Computed values

Ti2MnIr2PdAl2 (P-4m2) by WC → density of states within about 0.2 eV of the Fermi energy 0.326 states/eV per atom
Ti2AlC MAX phase (P63/mmc), +4.5% biaxial strain in the (10-10) plane by HSE06 hybrid DFT → density of states within about 0.2 eV of the Fermi energy 0.247 states/eV per atom, E_strained − E_unstrained 56.12 meV atom⁻¹, mean biaxial stress (tension positive) 13.28 GPa
N4TiWZr2 (C2/m), -1% (100) biaxial strain by r2SCAN meta-GGA → density of states within about 0.2 eV of the Fermi energy 0.287 states/eV per atom, E_strained − E_unstrained 3.461 meV atom⁻¹, mean biaxial stress (tension positive) -4.814 GPa
RhTeV (F-43m) by r2SCAN meta-GGA → density of states within about 0.2 eV of the Fermi energy 0.559 states/eV per atom, Fermi velocity averaged over the Fermi surface 1.486 10⁵ m/s, spin polarization near the Fermi level 98.89 %, Hill shear modulus 30.27 GPa, VRH Young's modulus 84.00 GPa, single-crystal elastic constant C11 164.8 GPa